First-principles data

## K2Nd2IrO7 [#167]
DFT (r2SCAN) results
electron density of states mass: 5.8 m_e
effective density of conduction states at 300 K: 3.5e+20 per cm³
distance to the next conduction band of its spin: 0.00 eV
hole mass: 12 m_e
hole density of states mass: 16 m_e
effective density of valence states at 300 K: 1.6e+21 per cm³

## NaBi3O4Cl2 [#38]
DFT (r2SCAN) results
electron density of states mass: 1.3 m_e
effective density of conduction states at 300 K: 3.9e+19 per cm³
distance to the next conduction band: 0.87 eV
hole mass: 2.5 m_e
hole density of states mass: 4.7 m_e
effective density of valence states at 300 K: 2.6e+20 per cm³

## MgBe2Br6 [C2/c]
r²SCAN+rVV10 results
electron density of states mass: 0.38 m_e
effective density of conduction states at 300 K: 6e+18 per cm³
distance to the next conduction band: 1.06 eV
hole mass: 3.1 m_e
hole density of states mass: 4.5 m_e
effective density of valence states at 300 K: 2.4e+20 per cm³

## Cu2ZnSiSe3S [#8]
DFT (r2SCAN) results
electron density of states mass: 0.16 m_e
effective density of conduction states at 300 K: 1.6e+18 per cm³
distance to the next conduction band: 0.86 eV
hole mass: 0.78 m_e
hole density of states mass: 1.3 m_e
effective density of valence states at 300 K: 3.8e+19 per cm³

## La2H4Se [R-3m]
DFT (r2SCAN) results
electron density of states mass: 3.6 m_e
effective density of conduction states at 300 K: 1.7e+20 per cm³
distance to the next conduction band: 0.23 eV
hole mass: 0.56 m_e
hole density of states mass: 0.87 m_e
effective density of valence states at 300 K: 2e+19 per cm³

## Na3NbF7 [Cm]
DFT (r2SCAN) results
electron density of states mass: 13 m_e
effective density of conduction states at 300 K: 1.2e+21 per cm³
distance to the next conduction band of its spin: 1.63 eV
distance to the conduction bottom of the other spin: 0.55 eV
hole mass: 36 m_e
hole density of states mass: 16 m_e

## K4Mn3F12 [I41/amd]
r²SCAN+U results
electron density of states mass: 7.3 m_e
effective density of conduction states at 300 K: 4.9e+20 per cm³
distance to the next conduction band of its spin: 0.02 eV
hole mass: 2.9 m_e
hole density of states mass: 4.3 m_e
effective density of valence states at 300 K: 2.2e+20 per cm³

## La3Al5S12 [#230]
DFT (r2SCAN) results
electron density of states mass: 0.60 m_e
effective density of conduction states at 300 K: 1.2e+19 per cm³
distance to the next conduction band: 0.13 eV
hole mass: 1.5 m_e
hole density of states mass: 2.6 m_e
effective density of valence states at 300 K: 1.1e+20 per cm³

## K2PuCl6 [P-1]
r²SCAN+rVV10 results
electron density of states mass: 10 m_e
effective density of conduction states at 300 K: 8e+20 per cm³
distance to the next conduction band of its spin: 0.26 eV
distance to the conduction bottom of the other spin: 1.04 eV
hole mass: 7.3 m_e
hole density of states mass: 5.9 m_e

## Cs2TlIrI6 [Fm-3m]
r²SCAN+rVV10 results
electron density of states mass: 3.5 m_e
effective density of conduction states at 300 K: 1.6e+20 per cm³
distance to the next conduction band: 0.00 eV
hole mass: 2.7 m_e
hole density of states mass: 11 m_e
effective density of valence states at 300 K: 8.7e+20 per cm³

## Pb2MgUO6 [P21/c]
DFT (r2SCAN) results
electron density of states mass: 16 m_e
effective density of conduction states at 300 K: 1.6e+21 per cm³
distance to the next conduction band: 0.00 eV
hole mass: 0.77 m_e
hole density of states mass: 1.4 m_e
effective density of valence states at 300 K: 4.3e+19 per cm³

## CeAg2Br8 [C2/m]
r²SCAN+rVV10 results
electron density of states mass: 29 m_e
effective density of conduction states at 300 K: 3.9e+21 per cm³
distance to the next conduction band: 0.08 eV
hole mass: 1.9 m_e
hole mass within layers: 1.5 m_e
hole density of states mass: 4.9 m_e

## RbH2BrF8 [#12]
DFT (r2SCAN) results
electron density of states mass: 16 m_e
effective density of conduction states at 300 K: 1.6e+21 per cm³
distance to the next conduction band: 0.11 eV
hole mass: 8.8 m_e
hole density of states mass: 18 m_e
effective density of valence states at 300 K: 1.9e+21 per cm³

## Bi3CoO7 [#40]
r²SCAN+U results
electron density of states mass: 2.7 m_e
effective density of conduction states at 300 K: 1.1e+20 per cm³
distance to the next conduction band: 0.12 eV
hole mass: 2.3 m_e
hole density of states mass: 5.2 m_e
effective density of valence states at 300 K: 3e+20 per cm³

## Na2AuTeI6 [P1]
r²SCAN+rVV10 results
electron density of states mass: 2.7 m_e
effective density of conduction states at 300 K: 1.1e+20 per cm³
distance to the next conduction band of its spin: 1.10 eV
hole mass: 0.55 m_e
hole density of states mass: 0.60 m_e
effective density of valence states at 300 K: 1.2e+19 per cm³

## Rb2AgBr2Cl2 [#25]
r²SCAN+rVV10 results
electron density of states mass: 12 m_e
effective density of conduction states at 300 K: 1.1e+21 per cm³
distance to the next conduction band of its spin: 2.88 eV
hole mass: 3.6 m_e
hole density of states mass: 8.3 m_e
effective density of valence states at 300 K: 6e+20 per cm³